Simulation summary

## orthorhombic Ti$_{2}$BN (space group Cmcm, orthorhombic), (001) slab, t$_{film}$ = 7.5 Å
HISS results
DOS within ~0.2 eV of E$_{F}$: 0.426 states/eV per atom

## Zr2NiSi2 (space group C2/m), (010) surface, 7.7 Å film
DFT-PBEsol results
DOS within ~0.2 eV of E$_{F}$: 0.750 states/eV per atom

## Y2Rh3Si (space group P63/mmc), (10-10) surface, 14.2 Å film
DFT-PBEsol results
DOS within ~0.2 eV of E$_{F}$: 0.598 states/eV per atom

## Y2NiIn (space group P4/mmm), (110) surface, 9.6 Å film
DFT (LDA) results
remark: doubtful
DOS within ~0.2 eV of E$_{F}$: 0.657 states/eV per atom

## hexagonal TiCu$_{2}$Al (space group P6$_{3}$/mmc, hexagonal), (10$\bar{1}$0) slab, t$_{film}$ = 10.6 Å
optPBE-vdW results
DOS within ~0.2 eV of E$_{F}$: 0.645 states/eV per atom

## tetragonal YCo$_{2}$Si$_{2}$ (space group I4/mmm, tetragonal), (100) slab, t$_{film}$ = 7.7 Å
DFT (LDA) results
DOS within ~0.2 eV of E$_{F}$: 0.833 states/eV per atom

## orthorhombic SrZn (space group Pnma, orthorhombic), (001) slab, t$_{film}$ = 6.2 Å
DFT-r2SCAN results
remark: doubtful
DOS within ~0.2 eV of E$_{F}$: 0.681 states/eV per atom

## ZrTi2VN4 (space group R-3m), (11-20) surface, 7.5 Å film
HISS results
DOS within ~0.2 eV of E$_{F}$: 0.288 states/eV per atom

## CaTi2Ir3 (space group P4/mmm)
r2SCAN+SOC results
DOS within ~0.2 eV of E$_{F}$: 0.518 states/eV per atom

## tetragonal MgNiP (space group P4/nmm, tetragonal), (100) slab, t$_{film}$ = 5.6 Å
r2SCAN+rVV10 results
DOS within ~0.2 eV of E$_{F}$: 0.594 states/eV per atom

## orthorhombic VPd$_{5}$ (space group Cmmm, orthorhombic)
HISS results
DOS within ~0.2 eV of E$_{F}$: 0.407 states/eV per atom
spin polarization near the Fermi level: 31.64 %
maximum site-projected spin moment: 2.002 Bohr magnetons

## trigonal Mn$_{6}$CN$_{2}$ (space group P$\bar{3}$1m, trigonal), (11$\bar{2}$0) slab, t$_{film}$ = 7.1 Å
DFT-HSE06 results
DOS within ~0.2 eV of E$_{F}$: 0.196 states/eV per atom
spin polarization near the Fermi level: 28.99 %
maximum site-projected spin moment: 3.464 Bohr magnetons

## tetragonal La$_{4}$CoBi$_{2}$ (space group I4/mmm, tetragonal), (100) slab, t$_{film}$ = 12.4 Å
DFT-HSE06 results
DOS within ~0.2 eV of E$_{F}$: 0.600 states/eV per atom

## hexagonal CaAuAs (space group P$\bar{6}$m2, hexagonal), (11$\bar{2}$0) slab, t$_{film}$ = 10.8 Å
DFT-r2SCAN results
DOS within ~0.2 eV of E$_{F}$: 0.236 states/eV per atom

## orthorhombic TaNb$_{2}$Mo$_{3}$ (space group Amm2, orthorhombic), (010) slab, t$_{film}$ = 9.6 Å
HSE12s results
DOS within ~0.2 eV of E$_{F}$: 0.783 states/eV per atom

## hexagonal MgPd$_{3}$Au$_{3}$ (space group P6$_{3}$/m, hexagonal), (10$\bar{1}$1) slab, t$_{film}$ = 7.6 Å
r2SCAN+D3(BJ)-ATM results
DOS within ~0.2 eV of E$_{F}$: 0.313 states/eV per atom

## ScCu$_{4}$P$_{2}$, (11$\bar{2}$0)-oriented slab, thickness: approx. 8 Å, indexing: ordered cell
DFT-PBEsol results
DOS within ~0.2 eV of E$_{F}$: 0.254 states/eV per atom

## anticotunnite Mg$_{2}$Si, (001) slab, t$_{film}$ = 8.0 Å
optB86b-vdW results
DOS within ~0.2 eV of E$_{F}$: 0.189 states/eV per atom

## hexagonal BaMgCu$_{2}$ (space group P6$_{3}$/mmc, hexagonal)
optB88-vdW results
DOS within ~0.2 eV of E$_{F}$: 0.584 states/eV per atom

## RhCoCuAl3 (space group Amm2), (010) surface, 4.1 Å film
DFT-PBEsol results
DOS within ~0.2 eV of E$_{F}$: 0.604 states/eV per atom

## orthorhombic Zr$_{2}$ZnAl (space group Amm2, orthorhombic)
r2SCAN+rVV10+SOC results
DOS within ~0.2 eV of E$_{F}$: 0.952 states/eV per atom
Fermi-surface average of v$_{F}$: 3.364 10⁵ m/s

## orthorhombic Cr$_{3}$CN (space group Cmcm, orthorhombic), (110) slab, t$_{film}$ = 10.5 Å
DFT (LDA) results
DOS within ~0.2 eV of E$_{F}$: 0.941 states/eV per atom

## Hf2AlC MAX phase (space group P63/mmc)
DFT-r2SCAN results
DOS within ~0.2 eV of E$_{F}$: 0.285 states/eV per atom

## YRhSb (space group F-43m), (110) surface, 11.4 Å film
DFT-r2SCAN results
DOS within ~0.2 eV of E$_{F}$: 0.725 states/eV per atom